Computed values

BiHfMg2O6 (R3), under biaxial strain of +1.2% in the (0001) plane; DFT (r2SCAN); density of states N(E) averaged over approximately EF ± 0.2 eV: 0.486 states/eV per atom; E_strain: 3.076 meV atom⁻¹; average in-plane normal stress (+ tensile, − compressive): 3.642 GPa
Zr2TaC (Cmmm); DFT (PBEsol); density of states N(E) averaged over approximately EF ± 0.2 eV: 0.570 states/eV per atom; ⟨vF⟩: 3.674 10⁵ m/s
AlTi5ZrAs2 (Amm2); DFT (LDA); density of states N(E) averaged over approximately EF ± 0.2 eV: 0.459 states/eV per atom
PbZr4C2Se (P-6m2), in the unit cell of Zr4SnC2Se; vdW-DF3-opt2; density of states N(E) averaged over approximately EF ± 0.2 eV: 0.361 states/eV per atom
Heusler AlFe2V, under biaxial strain of -1% in the (001) plane; DFT (LDA); density of states N(E) averaged over approximately EF ± 0.2 eV: 0.119 states/eV per atom; E_strain: 3.643 meV atom⁻¹; average in-plane normal stress (+ tensile, − compressive): -5.429 GPa
Pd2ZrMg (Cmmm); DFT (LDA); density of states N(E) averaged over approximately EF ± 0.2 eV: 0.662 states/eV per atom
delta′-niobium(III) nitride (P63/mmc), applied [0001]–[1-100] shear of +2.25%; DFT (PBEsol); density of states N(E) averaged over approximately EF ± 0.2 eV: 0.208 states/eV per atom; ⟨vF⟩: 4.697 10⁵ m/s; E_strain: 3.492 meV atom⁻¹; σ_shear: 4.769 GPa
Pd2SrSi2 (P4/nmm); hybrid DFT (HSE06); density of states N(E) averaged over approximately EF ± 0.2 eV: 0.351 states/eV per atom